{"compound": "clean Al(111)", "system": "ordered monolayer of the alcohol C8H18O (R-OH → RO* + ½ H2, R = octyl)", "method": "optB88-vdW on rev-vdW-DF2 geometries", "remark": "not checked against measurements; a thicker slab binds a little more weakly; a small difference, which magnifies errors", "grafting energy per additional molecule between grafting densities of 3.63 and 4.15 nm⁻² (negative = favourable) [eV]": -2.0, "grafting energy per additional molecule between grafting densities of 4.15 and 4.84 nm⁻² (negative = favourable) [eV]": -1.3}
{"compound": "clean Ni(111)", "system": "ordered monolayer of the carboxylic acid C13H23F3O2 (R-COOH → RCOO* + ½ H2, R = 12,12,12-trifluorododecyl)", "method": "rev-vdW-DF2", "remark": "not checked against measurements; a small difference, which magnifies errors", "grafting energy per additional molecule between grafting densities of 3.21 and 3.85 nm⁻² (negative = favourable) [eV]": -1.7, "grafting energy per additional molecule between grafting densities of 3.85 and 4.81 nm⁻² (negative = favourable) [eV]": -1.8}
{"compound": "clean θ-TaN(0001) (Ta-terminated)", "system": "ordered monolayer of the carboxylic acid C9H18O2 (R-COOH → RCOO* + ½ H2, R = octyl)", "method": "r2SCAN+rVV10 on rev-vdW-DF2 geometries", "remark": "not checked against measurements; the uncoated surface has a lower, rebuilt form; a small difference, which magnifies errors; at one density or more, a carboxylate has bent over, and binds through its carbon too", "grafting energy per additional molecule between grafting densities of 3.84 and 4.48 nm⁻² (negative = favourable) [eV]": -3.2, "grafting energy per additional molecule between grafting densities of 4.48 and 5.38 nm⁻² (negative = favourable) [eV]": -1.3}
{"compound": "bare Rh(111)", "system": "ordered monolayer of the alcohol C18H38O (R-OH → RO* + ½ H2, R = octadecyl)", "method": "optB88-vdW on rev-vdW-DF2 geometries", "remark": "not checked against measurements; a small difference, which magnifies errors", "grafting energy per additional molecule between grafting densities of 4.02 and 4.60 nm⁻² (negative = favourable) [eV]": -2.0, "grafting energy per additional molecule between grafting densities of 4.60 and 5.36 nm⁻² (negative = favourable) [eV]": -1.3}
{"compound": "bare (100) surface of MgO", "system": "ordered monolayer of the amine C18H39N (R-NH2 → RNH2*, R = octadecyl)", "method": "r2SCAN+rVV10 on rev-vdW-DF2 geometries", "remark": "not checked against measurements; a small difference, which magnifies errors", "grafting energy per additional molecule between grafting densities of 3.25 and 3.79 nm⁻² (negative = favourable) [eV]": -2.4, "grafting energy per additional molecule between grafting densities of 3.79 and 4.55 nm⁻² (negative = favourable) [eV]": -2.3}
{"compound": "bare (10-10) surface of AlN", "system": "ordered monolayer of the sulfonic acid C4H10O3S (R-SO3H → RSO3* + H*, R = butyl, H* on a surface anion)", "method": "optB88-vdW on rev-vdW-DF2 geometries", "remark": "not checked against measurements; a small difference, which magnifies errors", "grafting energy per additional molecule between grafting densities of 2.59 and 3.24 nm⁻² (negative = favourable) [eV]": -5.9, "grafting energy per additional molecule between grafting densities of 3.24 and 4.32 nm⁻² (negative = favourable) [eV]": -3.0}
{"compound": "bare TiO2(110) in the rutile structure", "system": "ordered monolayer of the sulfonic acid C10H5F17O3S (R-SO3H → RSO3* + H*, R = 1H,1H,2H,2H-perfluorodecyl, H* on a surface anion)", "method": "r2SCAN+rVV10 on rev-vdW-DF2 geometries", "remark": "not checked against measurements; sensitive to the slab's thickness; a small difference, which magnifies errors", "grafting energy per additional molecule between grafting densities of 2.09 and 2.61 nm⁻² (negative = favourable) [eV]": -3.1, "grafting energy per additional molecule between grafting densities of 2.61 and 3.49 nm⁻² (negative = favourable) [eV]": -1.4}
{"compound": "uncovered (10-10) surface of hexagonal wurtzite-type ZnO", "system": "ordered monolayer of the carboxylic acid C13H10O2 (R-COOH → RCOO* + H*, R = biphenyl-4-yl, H* on a surface anion)", "method": "BEEF-vdW on rev-vdW-DF2 geometries", "remark": "not checked against measurements; a small difference, which magnifies errors", "grafting energy per additional molecule between grafting densities of 2.39 and 2.98 nm⁻² (negative = favourable) [eV]": -3.0, "grafting energy per additional molecule between grafting densities of 2.98 and 3.98 nm⁻² (negative = favourable) [eV]": -1.2}